First-principles data

r²SCAN+rVV10 run on bare Ru(0001) slab, reaction Ru(tmm)(CO)3 → C7H5O3Ru* + H* (by C-H scission; Ru(tmm)(CO)3 = tricarbonyl(trimethylenemethane)ruthenium) at a full inhibitor layer of trimethylamine (bound by NMe3 → C3H8N* + ½ H2; 3.2 per nm²), 1.57 nm² cell finished: Bader net atomic charge of the reacting Ru at the saddle point = 0.11 e, Bader net atomic charge of the reacting C at the saddle point = -0.36 e, Bader net atomic charge of the reacting H at the saddle point = -0.04 e